DFT results

r2SCAN+U+rVV10 run on TlTi2Br6 (C2/m) finished: electron band mass = 3.70 m_e